Calculated properties

With LDA, we obtain for Sn3SiGe4C8 in Fmm2, no. 42 (remark: doubtful: it includes the strain energy of another functional's geometry) an alloy formation enthalpy from the P-4m2 parent compounds SiGeC2 and SnGeC2 of 4.648 meV per atom.